Simulation summary

DFT (PBEsol) run on USbSe (#129) finished: elastic constant C13 = 28.78 GPa, elastic constant C33 = 150.6 GPa, elastic constant C44 = 46.51 GPa, largest spin moment on one atom = 2.237 μB, Poisson's ratio (Hill average) = 0.291 [lab value: ordered moment 1.5 μB (ZrSiS type, for U)]
hybrid DFT (HSE06) run on ZrFePd2 (#139) finished: elastic constant C13 = 126.2 GPa, elastic constant C33 = 250.3 GPa, elastic constant C44 = 77.31 GPa, largest spin moment on one atom = 3.414 μB, Poisson's ratio (Hill average) = 0.328, longitudinal speed of sound in a polycrystal = 4.945 km/s
rVV10 run on C6H8FNS2 (#76) finished: elastic constant C13 = 11.96 GPa, elastic constant C33 = 18.43 GPa, elastic constant C44 = 11.42 GPa, Poisson's ratio (Hill average) = 0.296
DFT (PBEsol) run on ordered Hf0.5Ti0.5Fe2 (#164) finished: elastic constant C13 = 100.2 GPa, elastic constant C33 = 327.8 GPa, elastic constant C44 = 75.72 GPa, largest spin moment on one atom = 1.537 μB, Poisson's ratio (Hill average) = 0.272, longitudinal speed of sound in a polycrystal = 5.199 km/s
rev-vdW-DF2 run on PbSb2S4 (R-3m) finished: elastic constant C13 = 23.12 GPa, elastic constant C33 = 44.01 GPa, elastic constant C44 = 26.32 GPa, Poisson's ratio (Hill average) = 0.238
DFT (PBEsol) run on ScInPo2 (#164) finished: elastic constant C13 = 27.89 GPa, elastic constant C33 = 64.33 GPa, elastic constant C44 = 24.43 GPa, Poisson's ratio (Hill average) = 0.284, longitudinal speed of sound in a polycrystal = 2.823 km/s, transverse speed of sound in a polycrystal = 1.550 km/s
DFT (r2SCAN) run on SrNiTeO6 (#149) finished: elastic constant C13 = 62.44 GPa, elastic constant C33 = 135.1 GPa, elastic constant C44 = 46.33 GPa, Poisson's ratio (Hill average) = 0.290, longitudinal speed of sound in a polycrystal = 5.980 km/s, transverse speed of sound in a polycrystal = 3.253 km/s
DFT (PBEsol) run on Mn4FePtPd4 (#99) (remark: not the ground state) finished: elastic constant C13 = 157.0 GPa, elastic constant C33 = 202.0 GPa, elastic constant C44 = 105.6 GPa, largest spin moment on one atom = 3.943 μB, Poisson's ratio (Hill average) = 0.334, longitudinal speed of sound in a polycrystal = 4.896 km/s